Task: estimate the DFT (r2SCAN) result for interstitial nickel atom at the Frank partial dislocation bounding an extrinsic stacking fault in Si (No. 227) (Burgers vector 1/3⟨111⟩, line along ⟨110⟩, fault plane (111), core structure: 5/7 ring, with every atom fourfold, one defect per 15.4 Å of line).
Answer: distance from Ni to its nearest atom (in the bulk, charge 0) 2.29 Å, Löwdin charge of Ni (in the bulk, charge 0) 0.51 e and relaxation volume (in the bulk, charge 0) 4.3 Å³

Q: What does DFT (r2SCAN) give for interstitial Ni at the Si core of the basal 90° Shockley partial in SiC (P63mc) (4H polytype, Burgers vector 1/3⟨1-100⟩, line along ⟨11-20⟩, glide plane (0001), core structure: glide set, with the double-period reconstruction, one defect per 12.3 Å of line)?
A: The distance from Ni to its nearest atom (at the core, charge 0) is 2.05 Å, the Löwdin charge of Ni (at the core, charge 0) is 0.61 e, the distance of its best site from the core's centre (charge 0) is 1.5 Å and the excess Voronoi volume of its best site in the clean core (charge 0) is 6.9 %.